Calculated properties

Crystal	Case	Theory	Remark	¹⁷O quadrupole coupling C_Q (eQV_zz/h) [MHz]
amorphous InGaZnO4 of low density (4.75 g/cm³)	O atom (bonded to 1 Ga and 2 Zn at 1.82 to 1.95 Å), defect-free, quenched sample 7	LAK on r2SCAN geometries	such values missed their lab check; a learned potential made the glass	4.46